Computed values

Crystal	Space group	Case	Method	Result
Ca5Ge3O11	P-1	substitutional N on the O site (NO)	the study of a defect (r2SCAN, against HSE06's band edges)	defect formation energy at mid-gap under the most favorable growth conditions 2.11 eV
Ti6CN	P-31c	-	DFT (PBEsol)	V/N 13.8 Å^3/atom